| Crystal | Case | Functional | Remark | Electronic energy of the quintet relative to the triplet [eV] |
|---|---|---|---|---|
| gaseous RhO⁺ | triplet, cation of: rhodium monoxide | PBE0-D3(BJ)//ωB97X-D3(BJ) | - | 0.36 |
| gaseous MoO(NMe2)⁻ | triplet, anion of: (dimethylamido)oxomolybdenum | r2SCAN-D4//ωB97X-D3(BJ) | - | 0.03 |
| gaseous Ru(acac)⁺ | triplet, cation of: (acetylacetonato)ruthenium | ωB97M-V//ωB97X-D3(BJ) | - | 0.45 |
| gaseous IrS⁻ | triplet, anion of: iridium monosulfide | B2GP-PLYP-D3(BJ)//ωB97X-D3(BJ) | - | 0.46 |
| gaseous RuMeCl2⁺ | triplet, cation of: dichloro(methyl)ruthenium | PBE0-D3(BJ)//ωB97X-D3(BJ) | a ground state's spin is unsure | -0.07 |
| gaseous Mo(CO)(PMe3) | name: carbonyl(trimethylphosphine)molybdenum | B2GP-PLYP-D3(BJ)//ωB97X-D3(BJ) | spin-contaminated | 0.58 |
| gaseous MoOF⁻ | triplet, anion of: fluorooxomolybdenum | B2GP-PLYP-D3(BJ)//ωB97X-D3(BJ) | - | 0.47 |
| gaseous FeS2 | name: iron disulfide | r2SCAN-D4//ωB97X-D3(BJ) | the quintet is spin-contaminated, so the true gap may differ much; a ground state's spin is unsure | -0.22 |
| gaseous VS⁻ | triplet, anion of: vanadium monosulfide | ωB97M-V//ωB97X-D3(BJ) | a ground state's spin is unsure; spin-contaminated | 0.12 |
| gaseous CrBr3⁺ | triplet, cation of: chromium tribromide | PBE0-D3(BJ)//ωB97X-D3(BJ) | a ground state's spin is unsure | 0.31 |
| gaseous Ta(NEtMe) | name: (ethylmethylamido)tantalum | ωB97M-V//ωB97X-D3(BJ) | - | 0.54 |
| gaseous Mo(C4H6) | name: (butadiene)molybdenum | ωB97M-V//ωB97X-D3(BJ) | a ground state's spin is unsure | 0.01 |
| gaseous MoO(NH2)⁻ | triplet, anion of: amidooxomolybdenum | B2GP-PLYP-D3(BJ)//ωB97X-D3(BJ) | spin-contaminated | 0.29 |